zinc-blende GeSi (F-43m), Rh on Ge's site, ordered model, neutral, 1 unpaired electron by DFT-r2SCAN (remark: rough, as its electronic state depends on the k-points) -> Rh displacement from the ideal lattice site 0.09 angstrom